Computed values

When orthorhombic La3Hf2ScGa6 [Cmmm] is calculated with DFT-r2SCAN, the formation energy is -0.53 eV per atom.